DFT results

AgPt2Rh4Ru (space group R-3m, #166); r2SCAN meta-GGA; theoretical density 13.98 g cm⁻³; mean nearest-neighbour distance 2.650 Å; unit-cell edge length a 4.386 Å; cell parameter along the c axis 21.61 Å; average Rh-site bond length (8 nearest neighbors) 2.693 Å
NbCrW4CN5 (space group Pm); r2SCAN meta-GGA; theoretical density 13.08 g cm⁻³; mean nearest-neighbour distance 2.142 Å; unit-cell edge length a 5.006 Å; unit-cell edge length b 2.882 Å; cell parameter along the c axis 8.469 Å; ∠(a, c) of the conventional cell 90.39 deg